DFT results

Q: What does hybrid DFT (HSE06) give for Mo$_{5}$TaV$_{2}$ (I4/mmm) (at the lattice parameters of TaNb$_{2}$Mo$_{5}$) (remark: without LO-TO splitting)?
A: The highest-frequency Γ mode without LO–TO splitting is 298 1/cm.

Q: What does DFT (r2SCAN) give for Pb3Hg2SSe4 (R3m) (remark: without LO-TO splitting)?
A: The highest-frequency Γ mode without LO–TO splitting is 217 1/cm.

Task: estimate the DFT (PBEsol) result for Ge$_{2}$LaSc (Amm2) (remark: without LO-TO splitting).
Answer: highest-frequency Γ mode without LO–TO splitting 208 1/cm

Task: estimate the DFT (LDA) result for Ag$_{4}$Cu$_{2}$Ga (I4/mmm) (remark: doubtful: it includes the strain energy of another functional's geometry).
Answer: E$_{form}$ 0.12 eV atom⁻¹